[r2SCAN+rVV10 shifted to the HSE06 gap] monoclinic Ge2PtS2Te2 in #12: computed onset above band gap = 0.67 eV, onset of direct absorption at 10 per μm = 1.44 eV, direct absorption at 589 nm = 43 per μm, efficiency of an ideal solar cell 0.5 μm thick by direct absorption = 9.2 %
[r2SCAN+rVV10] triclinic C15H9F5N2O2 in #2: electrons per atom (filled shells, C 2p) = 2.5, band centre from the valence band top (filled shells, C 2p) = -5.28 eV, electrons per atom (filled shells, H 1s) = 0.6, band centre from the valence band top (filled shells, H 1s) = -6.00 eV, electrons per atom (filled shells, O 2p) = 4.7, band centre from the valence band top (filled shells, O 2p) = -3.27 eV
[r2SCAN+U] rhombohedral Br6Cl2CoLi6 in #166: mean Bader charge (Li) = 0.91 e, mean Bader charge (Co) = 1.14 e, mean Bader charge (Br) = -0.80 e, mean Bader charge (Cl) = -0.93 e
[r2SCAN meta-GGA] cubic IrSiV6 in #200: plasma frequency = 3.12 eV, rms Fermi velocity = 2.08 ×10⁵ m/s, resistivity times mean free path = 12.0 ×10⁻¹⁶ Ω m²
[r2SCAN meta-GGA] tetragonal Au5MgZr4 in #123: colour CIELAB (L*) = 76, colour CIELAB (a*) = 3, colour CIELAB (b*) = 7, colour CIELAB (C*) = 8
[r2SCAN meta-GGA] triclinic Ta4Ti2V in #2: mean Bader charge (Ti) = 0.88 e, mean Bader charge (Ta) = -0.47 e, mean Bader charge (V) = 0.11 e
[r2SCAN meta-GGA] Ca10(PO4)6Se in P-3: mean electron mass = 0.92 electron masses
[r2SCAN meta-GGA] orthorhombic BaCa7 in #71: energy of formation = 0.03 eV per atom
[r2SCAN meta-GGA] Fe6GaAl in Cmmm: magnetisation = 1.75 T, spin polarisation at Fermi level = -49 %
[r2SCAN+U shifted to the HSE06 gap] MgFeCrO4 in P4122: refractive index at long wavelengths = 2.03, electronic permittivity = 4.12, refractive index at 589 nm = 2.10, birefringence at long wavelengths = 0.000, birefringence at 589 nm = 0.001, Abbe number = 18
[r2SCAN meta-GGA] BaCu2Si in Cmcm: nearest neighbours (Cu–Si) = 2.35 Å, nearest neighbours (Ba–Si) = 3.34 Å
[r2SCAN+U] orthorhombic Cu4F7Tl in #71: sizes of spin moments (with spin-orbit coupling, Cu) = 0.41 μB, net spin moment (with spin-orbit coupling) = 1.99 μB per formula unit